{"formula": "cubic In₈SbAs₇", "sg": "F-43m", "xc": "r2SCAN", "shear modulus [GPa]": 27, "Young's modulus [GPa]": 71}
{"formula": "rhombohedral USc₂Ni₉", "sg": "R-3m", "xc": "r2SCAN", "shear modulus [GPa]": 70, "Young's modulus [GPa]": 185}
{"formula": "cubic Mg₂₆SiSe₂₇", "sg": "Fm-3m", "xc": "r2SCAN", "shear modulus [GPa]": 46, "Young's modulus [GPa]": 112}
{"formula": "melilite Sr₂CoSi₂O₇", "xc": "r²SCAN+U", "shear modulus [GPa]": 43, "Young's modulus [GPa]": 112}